1. Cl-terminated Si(100)-(2×1) (one Cl per dimer atom), one impact of a neutral 50 eV Ar atom, incident along the normal, aimed at a point 0.1 Å from the highest atom, which is Cl, on a line that passes 0.10 Å from Cl 1.9 Å above the top and 0.67 Å from Si at the top, slab at 0 K, depths below the host's highest atom, negative above it: r²SCAN molecular dynamics (remark: one trajectory, not a mean) ΔE_pot at 54.7 fs 18.23 eV, ΔE_pot at 92.1 fs 28.63 eV, ΔE_pot at 133.7 fs 34.27 eV, ΔE_pot at 173.9 fs 33.63 eV, ΔE_pot at 215.9 fs 26.47 eV, ΔE_pot at 256.8 fs 24.86 eV
2. bare Pt(111) slab, one impact of a neutral 14.3 eV Xe atom, incident at 45° from the normal, on a line that passes 0.88 Å from Pt at the top and 1.29 Å from Pt at the top, slab at 0 K, depths below the host's highest atom, negative above it: r²SCAN molecular dynamics (remark: one trajectory, not a mean) ΔE_pot at 88.2 fs 6.90 eV, ΔE_pot at 96.3 fs 4.45 eV, ΔE_pot at 142.2 fs 3.72 eV, ΔE_pot at 185.2 fs 4.57 eV, ΔE_pot at 206.6 fs 4.75 eV, ΔE_pot at 249.8 fs 4.49 eV
3. β-Si3N4(0001) with 6.0 NH2 and 6.0 NH per nm², recoil ejection of Si(NH2) from the surface, kick along the outward normal to the group Si(NH2) as a whole, which has 3 Si-N bonds to the surface and whose Si lies 2.27 Å below the highest atom, 1.50 nm² cell at 0 K, one trajectory after a recoil of 22.62 eV: r²SCAN molecular dynamics ΔE_pot at 5.4 fs 2.30 eV, ΔE_pot at 10.84 fs 5.91 eV, ΔE_pot at 17.65 fs 9.71 eV, ΔE_pot at 25.56 fs 12.24 eV, ΔE_pot at 35.01 fs 14.28 eV, ΔE_pot at 45.03 fs 14.96 eV
4. Cl-modified W(110) (4.7 Cl nm⁻² added to the bare surface), recoil ejection of Cl from the surface, kick along the outward normal to the Cl atom, which has 3 Cl-W bonds to the surface and is outermost, 0.85 nm² cell at 0 K, one trajectory after a recoil of 4.457 eV: r²SCAN molecular dynamics ΔE_pot at 10.52 fs 0.63 eV, ΔE_pot at 23.13 fs 1.64 eV, ΔE_pot at 38.07 fs 2.46 eV, ΔE_pot at 52.86 fs 2.96 eV, ΔE_pot at 73.99 fs 3.36 eV, ΔE_pot at 98.76 fs 3.59 eV
5. bare monoclinic HfO2(-111), one impact of a neutral 25 eV H atom, incident along the normal, aimed at a point 0.1 Å from the highest Hf atom, on a line that passes 1.69 Å from O at the top and 0.10 Å from Hf 0.9 Å below the top, slab at 0 K, depths below the host's highest atom, negative above it: r²SCAN molecular dynamics (remark: one trajectory, not a mean) ΔE_pot at 5.7 fs 7.56 eV, ΔE_pot at 6.6 fs 0.15 eV, ΔE_pot at 7.6 fs -0.15 eV, ΔE_pot at 8.5 fs -0.06 eV, ΔE_pot at 9.4 fs -0.02 eV, ΔE_pot at 49.6 fs 0.36 eV
6. bare p(2×2)-reconstructed Si0.5Ge0.5(100) surface with buckled dimers, one impact of a neutral 25 eV Ar atom, incident along the normal, on a line that passes 0.80 Å from Ge at the top and 1.81 Å from Ge 1.5 Å below the top, slab at 0 K, depths below the host's highest atom, negative above it: r²SCAN molecular dynamics (remark: one trajectory, not a mean) ΔE_pot at 1.2 fs 0.01 eV, ΔE_pot at 7.1 fs 0.13 eV, ΔE_pot at 13.1 fs 0.87 eV, ΔE_pot at 19.2 fs 3.75 eV, ΔE_pot at 26.2 fs 11.26 eV, ΔE_pot at 28 fs 11.71 eV
7. H-modified Cu(111) (13.7 H nm⁻² added to the bare surface), recoil ejection of Cu from the surface, kick along the outward normal to the Cu atom, which has 9 Cu-Cu and 3 Cu-H bonds to the surface and lies 0.79 Å below the highest atom, 0.66 nm² cell at 0 K, one trajectory after a recoil of 5.653 eV: r²SCAN molecular dynamics ΔE_pot at 130.55 fs 4.97 eV, ΔE_pot at 174.55 fs 5.15 eV